DFT results

PBE+D3(BJ) predicts that a sheet of 2H-SnS2 in P-3m1 (4 layers) has a calculated band gap of 1.43 eV. Measurements on SnS2 (P-3m1) find a band gap of 2.27 eV (monolayer).